First-principles data

With ωB97X-D3(BJ), we obtain for the gas-phase reaction PtH2F4 + H2 → PtH3F3 + HF (remark: a species has a lower, rearranged form) a newly formed Pt–H bond distance in product 1 of 1.55 Å, a Pt–H Mayer bond order in the first product (new bond) of 0.85 and a Hirshfeld charge q(Pt) in the first product of 0.66 e.